Relaxed structures from a DFT study of these cases:
- a Si dangling bond (backed by three Si, a centre of the Pb family) with added CH3 near the interface of SiO2 on Si(001) (model 3)
- a Si dangling bond (backed by three Si, a centre of the Pb family) near the interface of SiO2 on Si(001) (model 3)

They can include metastable forms and reference structures, such as a clean host or a free molecule. Learned potentials proposed many of the starting structures, and made any amorphous part.

A periodic cell (CH8O69Si133), relaxed in r2SCAN:
211
Lattice="10.8886 0 0 0 10.8886 0 0.5359 0.1607 30.0152" pbc="T T T"
O 2.816 8.196 0.146
O 8.321 2.709 0.237
Si 4.405 4.109 0.623
Si 1.663 7.104 0.601
Si 3.935 9.319 0.621
Si 1.291 1.289 0.708
Si 9.144 9.103 0.739
Si 7.251 1.566 0.765
Si 9.436 3.778 0.825
Si 7.455 7.382 0.761
Si 2.824 5.413 1.841
Si 5.58 8.214 1.937
Si 2.834 0.039 1.965
Si 5.678 2.774 2.049
Si 8.326 5.523 1.961
Si 0.095 8.211 1.963
Si 8.302 10.849 2.09
Si 0.046 2.62 2.169
Si 4.229 1.391 3.325
Si 1.49 4.091 3.314
Si 4.223 6.767 3.257
Si 1.458 9.573 3.342
Si 6.984 4.169 3.393
Si 9.716 6.795 3.372
Si 6.842 9.571 3.405
Si 9.631 1.271 3.514
Si 2.854 8.158 4.631
Si 2.857 2.744 4.688
Si 0.165 5.438 4.731
Si 5.559 5.474 4.718
Si 8.281 8.172 4.686
Si 5.533 0.046 4.762
Si 8.292 2.743 4.755
Si 0.145 10.852 4.812
Si 1.502 1.383 6.088
Si 6.914 1.399 6.108
Si 4.209 4.101 6.073
Si 9.681 4.083 6.095
Si 1.52 6.821 6.062
Si 6.93 6.829 6.078
Si 4.174 9.523 6.06
Si 9.63 9.502 6.107
Si 8.297 5.448 7.426
Si 2.862 5.464 7.445
Si 5.559 8.192 7.433
Si 11.018 8.151 7.434
Si 2.835 10.891 7.437
Si 8.285 10.905 7.449
Si 0.137 2.724 7.462
Si 5.56 2.755 7.453
Si 4.195 1.379 8.781
Si 9.648 1.369 8.827
Si 1.503 4.09 8.804
Si 6.94 4.102 8.81
Si 4.219 6.827 8.82
Si 9.666 6.791 8.792
Si 1.467 9.533 8.799
Si 6.908 9.556 8.807
Si 8.286 8.16 10.118
Si 2.864 2.732 10.166
Si 8.282 2.738 10.191
Si 11.023 5.433 10.156
Si 5.591 5.462 10.174
Si 2.839 8.195 10.169
Si 5.539 10.937 10.153
Si 11.009 10.886 10.178
Si 1.509 1.361 11.52
Si 6.864 1.404 11.545
Si 4.237 4.092 11.533
Si 9.671 4.095 11.542
Si 1.5 6.787 11.512
Si 6.959 6.823 11.531
Si 9.613 9.507 11.495
Si 4.184 9.596 11.526
Si 10.966 8.11 12.826
Si 5.576 8.23 12.817
Si 8.19 10.845 12.814
Si 11.047 2.714 12.862
Si 2.904 5.46 12.884
Si 8.318 5.46 12.917
Si 5.548 2.776 12.988
Si 2.845 10.935 12.954
Si 9.577 1.317 14.064
Si 1.435 9.446 14.146
Si 1.552 4.073 14.219
Si 4.283 6.892 14.202
Si 6.958 4.161 14.334
Si 9.666 6.812 14.31
Si 6.86 9.535 14.277
Si 4.186 1.419 14.399
Si 10.873 10.769 15.384
Si 8.352 2.676 15.53
Si 2.834 8.179 15.525
Si 11.099 5.42 15.577
Si 8.274 8.205 15.629
Si 5.772 5.759 15.651
Si 5.538 10.901 15.719
Si 3.026 3 15.757
O 1.026 0.947 16.077
Si 10.07 3.697 16.755
Si 7.248 1.149 16.938
Si 4.221 4.638 16.87
Si 1.798 6.572 16.888
Si 9.403 9.765 16.908
Si 4.007 9.577 16.964
Si 0.769 2.069 17.22
O 2.29 2.659 17.247
Si 6.98 7.093 17.244
O 3.018 5.618 17.433
O 8.337 10.906 17.439
H 1.833 10.363 17.886
O 5.02 4.005 18.141
H 9.682 4.073 18.125
O 6.746 1.987 18.249
O 1.085 7.226 18.199
O 9.987 8.994 18.238
C 2.869 10.436 18.201
H 3.118 0.596 18.348
Si 5.459 8.484 18.365
O 11.11 1.277 18.526
Si 6.308 3.402 18.898
O 7.563 4.437 18.932
O 9.588 6.429 18.982
Si 10.629 7.681 18.958
Si 8.011 6.001 19.136
O 6.016 9.796 19.228
H 2.944 9.936 19.168
O 4.838 7.475 19.521
Si 10.878 1.259 20.122
O 5.825 3.135 20.4
O 11.064 8.137 20.448
O 9.296 1.187 20.508
O 4.681 0.781 20.74
O 0.647 2.613 20.674
O 7.721 6.314 20.72
Si 5.66 10.385 20.703
O 0.676 10.793 20.712
O 3.24 2.924 21.028
Si 4.586 7.645 21.118
Si 4.713 2.325 21.239
O 1.594 4.959 21.39
O 3.055 7.243 21.441
Si 10.936 9.453 21.38
O 7.031 10.87 21.383
O 4.911 9.189 21.512
Si 8.586 0.245 21.632
Si 1.769 3.34 21.57
O 9.354 9.709 21.636
O 5.529 6.679 21.998
Si 7.023 6.098 22.173
Si 2.338 6.073 22.297
O 6.988 4.539 22.636
O 5.213 2.499 22.773
O 0.797 9.197 22.781
O 8.748 0.953 23.066
O 1.494 2.834 23.076
O 3.473 5.245 23.104
O 1.355 6.717 23.399
O 7.743 6.948 23.351
Si 6.204 3.486 23.599
H 1.952 3.243 23.818
Si 0.681 8.08 23.941
O 10.038 7.755 24.256
Si 8.091 1.2 24.512
O 7.209 2.556 24.456
Si 3.917 5.116 24.642
O 5.334 4.352 24.657
Si 8.603 7.213 24.695
O 7.184 10.794 24.924
O 2.741 4.207 25.303
O 4.043 6.568 25.325
O 1.384 8.622 25.273
O 9.318 1.425 25.541
O 8.747 5.809 25.508
O 7.96 8.354 25.66
O 5.441 8.819 25.721
Si 6.887 9.543 25.92
H 2.846 10.601 25.868
O 0.761 2.684 26.158
Si 4.543 7.652 26.422
Si 2.156 9.438 26.435
Si 2.04 3.562 26.609
Si 10.16 2.232 26.651
O 9.363 3.609 26.99
Si 8.981 5.189 26.987
O 3.251 8.395 27.061
O 3.13 2.611 27.323
O 5.306 4.142 27.412
O 6.936 10.165 27.424
O 5.399 6.824 27.53
O 1.096 9.958 27.547
O 1.64 4.776 27.589
O 5.384 1.435 27.727
O 10.194 6.03 27.688
O 7.611 5.368 27.82
O 10.362 1.194 27.887
Si 4.58 2.809 28.004
Si 6.028 5.438 28.093
Si 6.158 0.22 28.485
Si 0.586 5.526 28.554
Si 11.03 10.765 28.573
O 9.92 9.742 29.177
O 1.382 6.726 29.286
H 7.702 7.307 29.343
O 5.098 10.187 29.294
O 7.217 0.92 29.479
O 4.423 3.103 29.591
O 10.914 4.447 29.609
H 2.345 2.391 29.728
O 5.772 5.349 29.699
O 0.969 0.329 29.884

A periodic cell (CH8O69Si133), relaxed in r2SCAN:
211
Lattice="10.8886 0 0 0 10.8886 0 0.5359 0.1607 30.0152" pbc="T T T"
O 8.332 2.695 0.246
O 2.827 8.182 0.155
Si 4.416 4.094 0.632
Si 1.673 7.089 0.609
Si 3.946 9.304 0.629
Si 1.302 1.274 0.717
Si 9.155 9.088 0.748
Si 7.262 1.551 0.774
Si 9.447 3.763 0.834
Si 7.466 7.368 0.77
Si 2.835 5.398 1.849
Si 5.591 8.199 1.946
Si 2.845 0.024 1.973
Si 8.337 5.508 1.97
Si 0.106 8.196 1.972
Si 5.689 2.759 2.058
Si 8.312 10.834 2.099
Si 0.056 2.605 2.178
Si 4.24 1.376 3.334
Si 1.501 4.076 3.323
Si 4.234 6.752 3.265
Si 6.995 4.154 3.401
Si 9.727 6.78 3.38
Si 1.469 9.558 3.35
Si 6.853 9.556 3.413
Si 9.641 1.256 3.523
Si 2.865 8.143 4.64
Si 2.867 2.729 4.697
Si 0.175 5.423 4.74
Si 5.57 5.459 4.726
Si 8.292 8.157 4.695
Si 5.544 0.031 4.771
Si 8.303 2.729 4.764
Si 0.156 10.837 4.821
Si 1.513 1.368 6.097
Si 6.925 1.384 6.117
Si 4.22 4.086 6.081
Si 9.691 4.068 6.104
Si 1.531 6.806 6.071
Si 6.941 6.814 6.087
Si 4.184 9.508 6.069
Si 9.641 9.487 6.116
Si 8.308 5.433 7.435
Si 0.141 8.136 7.443
Si 5.57 8.177 7.442
Si 2.846 10.876 7.446
Si 0.148 2.709 7.471
Si 5.571 2.74 7.462
Si 2.872 5.449 7.454
Si 8.295 10.89 7.458
Si 4.205 1.364 8.79
Si 9.659 1.354 8.836
Si 1.513 4.075 8.813
Si 6.951 4.087 8.819
Si 4.23 6.812 8.829
Si 9.677 6.777 8.801
Si 1.478 9.518 8.808
Si 6.919 9.541 8.816
Si 8.296 8.145 10.127
Si 2.875 2.717 10.175
Si 8.293 2.723 10.2
Si 5.602 5.447 10.183
Si 11.034 5.418 10.165
Si 2.85 8.18 10.178
Si 5.55 10.922 10.162
Si 11.019 10.871 10.187
Si 1.52 1.346 11.529
Si 4.248 4.077 11.542
Si 1.511 6.771 11.521
Si 6.97 6.808 11.54
Si 9.624 9.492 11.504
Si 4.195 9.581 11.535
Si 6.876 1.389 11.554
Si 9.681 4.08 11.551
Si 10.976 8.094 12.834
Si 5.587 8.215 12.825
Si 8.202 10.83 12.824
Si 11.058 2.7 12.871
Si 2.915 5.446 12.894
Si 8.329 5.445 12.927
Si 5.559 2.76 12.997
Si 2.855 10.92 12.963
Si 9.588 1.303 14.074
Si 1.563 4.058 14.228
Si 4.294 6.878 14.211
Si 1.445 9.431 14.153
Si 6.968 4.146 14.343
Si 9.677 6.797 14.32
Si 6.87 9.52 14.286
Si 4.197 1.404 14.408
Si 10.884 10.754 15.393
Si 8.362 2.662 15.54
Si 2.843 8.164 15.534
Si 11.109 5.405 15.587
Si 8.284 8.189 15.638
Si 5.782 5.745 15.66
Si 5.548 10.885 15.728
Si 3.037 2.985 15.767
O 1.039 0.929 16.087
Si 10.081 3.68 16.765
Si 7.258 1.133 16.946
Si 4.231 4.623 16.879
Si 1.809 6.557 16.897
Si 9.413 9.75 16.917
Si 4.016 9.562 16.973
Si 0.78 2.052 17.228
O 2.3 2.644 17.256
Si 6.99 7.077 17.254
O 3.029 5.603 17.441
O 8.347 10.891 17.447
H 1.843 10.344 17.899
O 5.031 3.991 18.15
H 9.698 4.054 18.136
O 1.096 7.211 18.208
O 9.998 8.979 18.246
C 2.88 10.42 18.212
O 6.756 1.971 18.257
H 3.125 0.582 18.357
Si 5.468 8.469 18.373
O 11.12 1.262 18.535
Si 6.319 3.387 18.907
O 7.575 4.421 18.941
O 9.599 6.413 18.989
Si 10.64 7.666 18.966
Si 8.023 5.985 19.145
O 6.025 9.781 19.236
H 2.957 9.921 19.18
O 4.848 7.46 19.529
Si 10.889 1.244 20.13
O 5.837 3.119 20.409
O 9.307 1.172 20.517
O 11.073 8.122 20.457
O 4.691 0.766 20.75
O 0.657 2.598 20.683
O 7.732 6.297 20.728
Si 5.67 10.369 20.711
O 0.687 10.778 20.72
O 3.251 2.909 21.035
Si 4.597 7.63 21.126
Si 4.724 2.31 21.248
O 1.605 4.943 21.399
O 3.066 7.227 21.449
Si 10.947 9.438 21.389
O 7.041 10.855 21.39
O 4.922 9.173 21.52
Si 8.596 0.23 21.64
Si 1.78 3.324 21.578
O 9.365 9.694 21.645
O 5.54 6.663 22.005
Si 7.034 6.082 22.181
Si 2.349 6.058 22.306
O 6.999 4.523 22.645
O 5.223 2.484 22.782
O 0.808 9.182 22.789
O 8.758 0.939 23.074
O 1.507 2.817 23.084
O 3.484 5.231 23.113
O 1.366 6.701 23.407
O 7.753 6.933 23.359
Si 6.214 3.471 23.608
H 1.964 3.226 23.826
Si 0.692 8.064 23.95
O 10.049 7.74 24.264
Si 8.101 1.185 24.521
O 7.219 2.541 24.465
O 5.345 4.337 24.666
Si 3.928 5.101 24.651
Si 8.613 7.198 24.703
O 7.195 10.779 24.933
O 2.752 4.192 25.312
O 4.054 6.554 25.333
O 1.394 8.606 25.282
O 9.328 1.411 25.549
O 8.758 5.794 25.517
O 7.97 8.338 25.669
O 5.452 8.804 25.729
Si 6.898 9.528 25.929
H 2.856 10.586 25.875
O 0.772 2.67 26.167
Si 4.553 7.638 26.43
Si 2.166 9.423 26.443
Si 2.05 3.547 26.618
Si 10.171 2.217 26.659
O 9.373 3.594 26.998
Si 8.991 5.174 26.995
O 3.262 8.38 27.07
O 3.141 2.596 27.332
O 5.317 4.127 27.42
O 6.947 10.15 27.432
O 5.41 6.809 27.539
O 1.651 4.761 27.598
O 1.107 9.944 27.555
O 5.395 1.42 27.736
O 10.205 6.015 27.697
O 7.622 5.353 27.828
O 10.372 1.179 27.895
Si 4.591 2.794 28.012
Si 6.039 5.423 28.102
Si 6.169 0.205 28.494
Si 0.596 5.511 28.562
Si 11.041 10.751 28.582
O 9.931 9.728 29.186
O 1.393 6.711 29.294
O 5.109 10.172 29.302
H 7.713 7.292 29.352
O 7.228 0.905 29.487
O 4.434 3.088 29.6
O 10.924 4.432 29.618
H 2.357 2.378 29.738
O 5.782 5.334 29.708
O 0.98 0.315 29.892

A periodic cell (CH8O69Si133), relaxed in HSE06:
211
Lattice="10.8886 0 0 0 10.8886 0 0.5359 0.1607 30.0152" pbc="T T T"
O 2.825 8.182 0.181
O 8.319 2.704 0.275
Si 4.414 4.11 0.64
Si 1.673 7.09 0.629
Si 1.297 1.272 0.73
Si 3.942 9.305 0.652
Si 7.253 1.557 0.79
Si 7.468 7.376 0.801
Si 9.157 9.1 0.767
Si 9.437 3.768 0.857
Si 2.837 5.408 1.868
Si 2.831 0.02 1.991
Si 8.331 5.513 1.996
Si 0.101 8.198 1.987
Si 5.587 8.204 1.966
Si 5.676 2.765 2.067
Si 8.305 10.841 2.113
Si 0.051 2.605 2.188
Si 4.228 1.381 3.341
Si 1.496 4.08 3.33
Si 4.23 6.759 3.283
Si 6.982 4.158 3.413
Si 9.722 6.786 3.395
Si 1.459 9.559 3.367
Si 6.847 9.563 3.425
Si 9.634 1.262 3.534
Si 2.858 2.734 4.703
Si 0.171 5.427 4.746
Si 5.562 5.464 4.737
Si 2.857 8.147 4.651
Si 8.284 8.164 4.701
Si 5.534 0.039 4.775
Si 8.293 2.734 4.769
Si 0.146 10.842 4.829
Si 1.503 1.374 6.099
Si 6.915 1.391 6.119
Si 4.209 4.092 6.085
Si 9.682 4.074 6.103
Si 1.523 6.81 6.075
Si 6.933 6.821 6.09
Si 4.176 9.516 6.071
Si 9.63 9.492 6.12
Si 8.299 5.439 7.432
Si 11.019 8.141 7.439
Si 5.56 8.183 7.44
Si 2.836 10.882 7.443
Si 0.137 2.715 7.468
Si 5.561 2.746 7.459
Si 2.863 5.454 7.454
Si 8.284 10.896 7.456
Si 4.194 1.371 8.783
Si 9.646 1.361 8.829
Si 1.501 4.081 8.807
Si 6.941 4.094 8.811
Si 4.218 6.82 8.823
Si 9.666 6.783 8.794
Si 1.466 9.524 8.8
Si 6.908 9.549 8.81
Si 8.285 8.151 10.115
Si 2.863 2.724 10.163
Si 8.279 2.728 10.189
Si 11.022 5.427 10.155
Si 5.591 5.453 10.171
Si 2.836 8.187 10.168
Si 5.538 10.929 10.151
Si 11.007 10.877 10.174
Si 1.508 1.351 11.51
Si 6.861 1.396 11.541
Si 4.235 4.085 11.525
Si 9.667 4.088 11.533
Si 1.497 6.78 11.51
Si 6.956 6.816 11.524
Si 9.613 9.499 11.488
Si 4.18 9.589 11.518
Si 11.044 2.706 12.843
Si 10.963 8.105 12.819
Si 5.57 8.221 12.803
Si 8.187 10.833 12.802
Si 2.904 5.453 12.874
Si 8.313 5.453 12.904
Si 2.841 10.927 12.943
Si 5.542 2.769 12.978
Si 9.575 1.312 14.041
Si 1.433 9.443 14.138
Si 1.546 4.063 14.196
Si 4.279 6.886 14.191
Si 6.95 4.158 14.317
Si 9.657 6.806 14.294
Si 6.853 9.524 14.26
Si 4.18 1.41 14.385
Si 10.86 10.765 15.366
Si 8.348 2.67 15.498
Si 11.096 5.413 15.545
Si 2.833 8.174 15.515
Si 5.765 5.753 15.638
Si 8.254 8.186 15.614
Si 3.011 2.989 15.737
Si 5.536 10.891 15.697
O 0.995 0.936 16.084
Si 10.059 3.697 16.72
Si 4.209 4.627 16.846
Si 7.245 1.145 16.906
Si 1.79 6.561 16.863
Si 9.384 9.752 16.875
Si 4.012 9.572 16.951
Si 0.751 2.073 17.211
O 2.273 2.654 17.22
Si 6.966 7.081 17.241
O 3.007 5.607 17.402
O 8.329 10.9 17.402
H 1.848 10.385 17.851
O 5.016 3.999 18.113
H 9.653 4.094 18.077
O 6.743 1.992 18.208
O 1.063 7.205 18.168
O 9.977 8.977 18.194
C 2.882 10.455 18.169
H 3.139 0.615 18.299
Si 5.451 8.479 18.366
O 11.1 1.315 18.536
Si 6.298 3.395 18.874
O 7.55 4.431 18.924
Si 10.617 7.675 18.929
O 9.574 6.428 18.974
Si 8.004 5.99 19.135
H 2.95 9.97 19.143
O 6.009 9.786 19.227
O 4.837 7.473 19.524
Si 10.873 1.272 20.13
O 5.808 3.115 20.37
O 11.06 8.15 20.409
O 9.296 1.198 20.527
O 4.677 0.767 20.74
O 0.644 2.614 20.7
O 7.726 6.29 20.722
Si 5.659 10.376 20.701
O 0.668 10.797 20.697
O 3.236 2.91 21.037
Si 4.595 7.64 21.121
Si 4.71 2.311 21.228
O 1.602 4.95 21.416
O 3.069 7.228 21.448
Si 10.93 9.453 21.354
O 7.032 10.865 21.37
O 4.915 9.183 21.513
Si 8.583 0.237 21.63
Si 1.773 3.332 21.59
O 9.35 9.704 21.609
O 5.549 6.686 21.999
Si 7.035 6.09 22.178
Si 2.345 6.071 22.312
O 6.977 4.535 22.643
O 5.222 2.488 22.754
O 0.784 9.191 22.753
O 8.741 0.915 23.077
O 1.506 2.822 23.093
O 3.474 5.251 23.127
O 1.36 6.73 23.399
O 7.766 6.928 23.357
Si 6.199 3.471 23.594
H 1.946 3.239 23.838
Si 0.683 8.094 23.931
O 10.046 7.765 24.266
O 7.209 2.542 24.441
Si 8.09 1.19 24.519
O 5.319 4.312 24.66
Si 3.92 5.102 24.659
Si 8.615 7.214 24.703
O 7.183 10.796 24.956
O 1.393 8.659 25.246
O 2.733 4.212 25.325
O 4.073 6.549 25.341
O 9.32 1.438 25.536
O 8.771 5.822 25.529
O 7.96 8.357 25.656
O 5.446 8.808 25.751
Si 6.888 9.539 25.942
H 2.86 10.609 25.903
O 0.767 2.676 26.18
Si 4.546 7.639 26.438
Si 2.156 9.438 26.436
Si 2.042 3.558 26.629
Si 10.162 2.227 26.655
O 9.371 3.608 26.996
Si 8.992 5.188 27.002
O 3.24 8.376 27.051
O 3.142 2.616 27.337
O 5.329 4.128 27.433
O 6.93 10.158 27.446
O 1.088 9.941 27.547
O 1.635 4.758 27.619
O 5.391 6.81 27.554
O 10.201 6.018 27.718
O 5.379 1.426 27.768
O 7.618 5.373 27.824
O 10.354 1.173 27.878
Si 4.587 2.808 28.026
Si 6.038 5.431 28.11
Si 6.161 0.212 28.515
Si 0.589 5.511 28.585
Si 11.033 10.756 28.576
O 9.935 9.738 29.207
O 1.394 6.701 29.32
O 5.111 10.178 29.333
H 7.719 7.29 29.385
O 7.219 0.913 29.505
O 4.417 3.118 29.607
O 10.91 4.444 29.644
O 5.788 5.339 29.715
H 2.386 2.384 29.78
O 0.983 0.34 29.869
